Computed values

formula  system  functional  remark  result
Ta(CH₃)₂Cl_ads → Ta(CH₃)₂_ads + Cl_ads on aluminum-terminated Al₃Ta(110)  -  RPBE//rev-vdW-DF2  this method puts whole depositions too far uphill  reaction energy (each species adsorbed separately) -0.02 eV
F⁻-promoted Si–Ge bond hydrolysis of the SiGe cluster model Si(GeH₃)(OH)₂-GeH₃ in water  1 M etchant, +3 explicit H2O, direct reaction, no adduct formed  LC-ωPBE-D3(BJ)/SMD//B3LYP-D4  this method missed its lab check  Gibbs energy of the reactant complex relative to the separated reactants (25 °C) 18.5 kJ/mol; Gibbs energy of the first transition state relative to the separated reactants (Si-O forms, Si-Ge breaks and H transfer, 25 °C) 78.7 kJ/mol; Gibbs energy of the intermediate relative to the separated reactants (with the bond broken and a new group on the center, 25 °C) 48.5 kJ/mol; Gibbs energy of the second transition state relative to the separated reactants (H transfer, 25 °C) 45.6 kJ/mol; Gibbs energy of the product complex relative to the separated reactants (25 °C) -77.9 kJ/mol
gaseous Ca(allyl)2⁻  doublet, anion of: bis(allyl)calcium  ωB97X-D3(BJ)  -  shortest Ca-C distance (center to ligand) 2.598 Å; longest Ca-C distance (center to ligand) 2.639 Å; allyl-Ca-allyl angle 120 degrees
O at an interstitial site in amorphous InGaZnO₄ formed by cooling at 3 K/ps  site relaxing to an O–O peroxide dimer in the 0 charge state, with neighbors Ga at 1.98 Å and In at 2.13 Å on one end, Zn at 2.01 Å and In at 2.23 Å on the other  HSE06 (relaxed in HSE06)  a learned potential made the glass; not checked against measurements, and a related check on crystals missed; one site in one model  effective correlation energy U -0.26 eV
pristine Cu(111)  O atom (bonded to H, and to 3 Cu of the surface) of intact adsorbed OH, surface coverage 1.14 nm⁻²  r²SCAN ΔSCF on r²SCAN+rVV10 geometries  not checked against measurements  core-level O 1s binding-energy shift (relative to O bonded to 2 H in gaseous H2O, after adding the adsorbate-free surface's work function) -3.89 eV; initial-state part of the O 1s shift (relative to O bonded to 2 H in gaseous H2O, after adding the adsorbate-free surface's work function) 1.12 eV; final-state (screening) part of the O 1s shift (relative to O bonded to 2 H in gaseous H2O, after adding the adsorbate-free surface's work function) -5.01 eV
gas-phase ligand exchange Cu(Me-amd) + Si2H6 → CuH + CH3NC(CH3)N(CH3)SiH2SiH3  Me-amd: N,N'-dimethylacetamidinate  ωB97M-V//ωB97X-D3(BJ)  not checked against measurements; the saddle lies below the separated products  activation enthalpy at 298 K (from separated reactants, singlet path) -66.5 kJ/mol
amorphous SiBCN with 8% H (modelled as Si28B24N54C8H10)  reaction Si-N + HF → Si-F + H-N of one molecule with one Si-N bond, at one 1.74 Å bond picked as typical, with the attacked Si bonded to 4 N, and the leaving N to 1 B and 2 Si at angles of 116° and 121° to the bond  r²SCAN on r²SCAN+rVV10 geometries  the same calculation in r2SCAN+rVV10 missed its lab check on reaction energies; the glass is a bond-switching model; other bonds change too; this glass's gap and easiest reactions may be those of defects; the attacked bond doesn't fully break  reaction energy (from the free gas and the empty glass, negative if favourable) 0.08 eV
β-Si₃N₄  complex of hafnium replacing silicon and boron replacing silicon (Hf(Si)–B(Si)), charge -1, C1 but nearly Cs symmetry, local vibrational mode: the 2nd highest of 3, in a phonon gap  PBEsol at r²SCAN's lattice  its lab check passed, but had no case like this  harmonic wavenumber 813 cm-1